DFT results

Ca2Sn2SiGeO10 (C2) by rigid-ion Morse (force field) -> speed of sound (shear waves, polycrystal) 3.124 km s⁻¹, elastic-constant Debye temperature TD 444.9 K
Cd2TeSe (P-4m2) by PET-MAD-S 1.6 (machine-learned potential) -> speed of sound (shear waves, polycrystal) 1.558 km s⁻¹, elastic-constant Debye temperature TD 164.3 K
Mg₆SiSnGe (#44) by DFT-PBEsol -> speed of sound (shear waves, polycrystal) 3.621 km s⁻¹, elastic-constant Debye temperature TD 420.4 K
ordered Rb₀.₅K₀.₅HInBP₂O₉ (#1) by SevenNet-l3i5 (machine-learned potential) -> speed of sound (shear waves, polycrystal) 2.884 km s⁻¹, elastic-constant Debye temperature TD 408.4 K
calcium tin lead oxide Ca₄SnPbO₈ (#10) by MACE-MPA-0 (machine-learned potential) -> speed of sound (shear waves, polycrystal) 3.255 km s⁻¹, elastic-constant Debye temperature TD 449.1 K
Li4ZnCdCl8 (F-43m) by DFT-PBEsol -> speed of sound (shear waves, polycrystal) 2.110 km s⁻¹, elastic-constant Debye temperature TD 258.9 K
Al5PAs4 (I-4) by DFT-PBEsol -> speed of sound (shear waves, polycrystal) 3.429 km s⁻¹, elastic-constant Debye temperature TD 403.1 K
Sn2Se3S (R-3m) by SevenNet-l3i5 (machine-learned potential) -> speed of sound (shear waves, polycrystal) 1.676 km s⁻¹, elastic-constant Debye temperature TD 184.3 K